Computed values

When Au2ScGaSe4 (P-3m1) is calculated with SevenNet-0 (machine-learned potential), the atomic volume is 26.2 Å3/atom.